Compound & Functional & Remark & Adsorption energy E_ads (negative = bound) [eV] & Formation energy (reference species: CH4(g), H2(g)) [eV] \\
\hline
c-CH2CH2CH2CH2CH2 on RuAl(110) with mixed Al/Ru termination & r2SCAN+rVV10//rev-vdW-DF2 & the same calculation in rev-vdW-DF2 missed its lab check; the slab's lower magnetic state isn't used & -0.82 & 3.11 \\